Calculated properties

Task: estimate the r²SCAN result for KYbS₂ [R3̄m, No. 166].
Answer: wavelength (dip in reflectance) 630 nm and reflectance (dip in reflectance) 11 %

Task: estimate the r²SCAN result for La₂Ir₂AsPO₂ [P4mm, No. 99].
Answer: wavelength (dip in reflectance) 400 nm and reflectance (dip in reflectance) 32 %

Task: estimate the r²SCAN result for CrCoGe [P6₃/mmc, No. 194].
Answer: wavelength (dip in reflectance) 390 nm and reflectance (dip in reflectance) 40 %

Task: estimate the r²SCAN result for Sr₂RhIrIn₄ [Amm2, No. 38].
Answer: wavelength (dip in reflectance) 410 nm and reflectance (dip in reflectance) 42 %